Computed values

Crystal & Space group & System & Method & Remark & Calculated smallest direct gap [eV] \\
\hline
TlMgGaI$_2$Br$_4$ & C2 & on the lattice of TlMgInI2Br4 & TASK & - & 2.959 \\
BaCa3Se4 & P4/mmm & at 2 GPa & vdW-DF2 & - & 2.246 \\
Sb$_2$Se$_2$Te & R-3m & -1% uniaxial strain along [11-20] & HSE12s+SOC & - & 0.458 \\
Ga$_3$In$_2$P$_4$Sb & Cm & - & PBEsol & - & 0.602 \\
Sr$_3$Bi$_2$ & P-3m1 & - & HSE03 & - & 0.583 \\
CdAt2 & R-3m & at 0.5 GPa & rMS-RPBEl & - & 1.746 \\
YSc$_2$GaN$_4$ & Pmm2 & - & DD-PBE0 & - & 3.804 \\
B$_2$PSb & R3m & +2% uniaxial strain along [11-20] & LDA & doubtful: the gap is so narrow that the bands may be crossed or inverted & 1.015 \\